Computed values

Formula, Symmetry, Case, Theory, Remark, Result
SiO2 on Si(001) (model 2), -, Si atom (bonded to 2 O at 1.65 to 1.67 Å and 2 Si at 2.33 to 2.45 Å; 4.3 Å from the defect's centre; 0.4 Å into the amorphous SiO2 from the interface) at interstitial H (charge -1; 3.1 Å into the Si from the interface) in a stack, PBEsol ΔSCF on HSE06 geometries, atoms' shifts narrowly missed their lab check; one small model of the interface; the frozen core made Si's shifts 12% too large in test molecules; includes this model's interface dipole, "silicon 2p core-electron binding energy relative to its average inside the Si with the defect absent 1.41 eV; initial-state component of the Si 2p binding-energy shift, referenced to the average peak position inside the pristine silicon 0.72 eV; Si 2p final-state shift, referenced to the mean peak position in the interior of the pristine Si 0.69 eV"
diamond cubic silicon, #227, "Sb_Si-Zn_Si, charge -1, atom: Si with 1 Zn at 2.32 Å and 3 Si at 2.33 to 2.34 Å, 2.3 Å from the defect", HSE06 ΔSCF on r2SCAN geometries, such values missed their lab check; one k-point can split like atoms by about 0.3 eV; the frozen core may make Si's shifts 10 to 20% too large, ΔE_B(Si 2p) relative to the perfect crystal -1.03 eV
SiO2 on the {0001} faces of 4H-SiC (structural model 4), -, Si atom (bonded to 4 C at 1.80 to 1.92 Å; 1.8 Å from the defect's centre; 1.3 Å into the 4H-SiC from the interface at the C face (000-1) of 4H-SiC) at a C dangling bond (backed by three Si) (charge -1; 0.8 Å into the 4H-SiC from the interface at the C face (000-1) of 4H-SiC) in a stack, PBEsol ΔSCF on HSE06 geometries, atoms' shifts narrowly missed their lab check; one small model of the interface; the frozen core made Si's shifts 12% too large in test molecules, "Si 2p core-level shift relative to the mean binding energy inside defect-free 4H-SiC -0.70 eV; initial-state Si 2p CLS vs. the mean line of the defect-free 4H-SiC interior -0.79 eV; Si 2p binding energy shift due to final-state effects, relative to the average inside the 4H-SiC with the defect absent 0.09 eV"
SiO2 on Si0.75Ge0.25(001) strained to Si, -, Si atom (bonded to 1 Ge at 2.38 Å and 2 Si at 2.39 to 2.44 Å; 2.1 Å from the defect's centre; 3.7 Å into the Si0.75Ge0.25 from the interface) at a Si vacancy (charge 0; 4.8 Å into the Si0.75Ge0.25 from the interface) in a stack, r2SCAN ΔSCF on HSE06 geometries, atoms' shifts narrowly missed their lab check; one small model of the interface; the alloy is an ordered stand-in; the frozen core made Si's shifts 12% too large in test molecules, Si 2p BE shift vs. the same atom without the defect 0.04 eV